DFT results

r²SCAN+U gives Cs₃CeF₆ (Fm3̄m) an average partial charge on cesium by Bader partitioning of 0.93 e, an average partial charge on cerium by Bader partitioning of 2.27 e and an average partial charge on fluorine by Bader partitioning of -0.84 e.